Simulation summary

Within HSE, Sc3GaN4 (Cmmm) is found to have a calculated smallest direct gap of 1.586 eV.

Ag$_{2}$MgHgF$_{6}$ (R3, no. 146) (on the lattice of Na2MgHgF6) was studied in GGA-PBEsol, where its calculated smallest direct gap equals 0.920 eV.